Crystal; Space group; System; Method; Remark; Density of states within about 0.2 eV of the Fermi energy [states/eV per atom]; Average electron speed at the Fermi level [10⁵ m/s]; Spin polarization near the Fermi level [%]; Largest atomic spin magnetic moment [μB]
IrCo2; P-3m1; -1.2% uniaxial strain along [0001]; DFT (PBE); not the ground state; 1.296; 3.254; -16.14; 1.642